Computed values

Within r2SCAN, chalcopyrite CuInSe2 (I-42d) is found to have an energy to give off solid Se of 0.88 eV per Se atom and a mass that the first step gives off as Se of 23.5 %.
Within r2SCAN+rVV10, K2LaBiSe4 (P2/m) is found to have an energy to give off solid Se of 1.06 eV per Se atom and a mass that the first step gives off as Se of 10.6 %.
K2MgHfSe4 (P2/c) was studied in r2SCAN+rVV10, where its energy to give off solid Se equals 2.44 eV per Se atom and its mass that the first step gives off as Se equals 13.2 %.
Within r2SCAN, TlCuThSe3 (Cmcm) is found to have an energy to give off solid Se of 1.05 eV per Se atom and a mass that the first step gives off as Se of 5.4 %.